Computed values

hexagonal LaPtZn in P6_3/mmc | HSE06 | min. optical phonon freq. at Γ (imag. as negative): 60.48 cm⁻¹